Calculated properties

## hexagonal Ru (P6_3/mmc, No. 194), solute element Mo at the (0001)-oriented free surface, unreconstructed, B-type step (close-packed, triangular microfacet) on the vicinal (01-19) surface, mean terrace width 10.5 Å, alternating A and B steps, one Mo per 8.1 Å of step edge, Mo adatom at an fcc hollow site on the terrace
PBEsol results
local magnetic moment on Mo: 0.0 μB

## hexagonal Ti5Si3 (P6_3/mcm, No. 193), Mo diffusion by exchange with a vacancy, on the Ti sublattice, in a pair with one Ti vacancy
r2SCAN results
transition-state molybdenum magnetic moment: 0.0 μB
transition-state relaxation volume: 1.3 Å³
closest Mo-Ti contact in the saddle-point configuration: 2.54 Å
closest Mo-Si contact in the saddle-point configuration: 2.57 Å